First-principles data

Task: estimate the r2SCAN meta-GGA result for vacancy-mediated migration of lanthanum in TaN (P-6m2) (on the Ta sublattice, in a pair with one Ta vacancy) (remark: not checked against measurements; may not be converged with the cell's size; a structure wasn't relaxed in its final electronic state).
Answer: binding energy of the solute–vacancy pair (positive values mean binding) 1.93 eV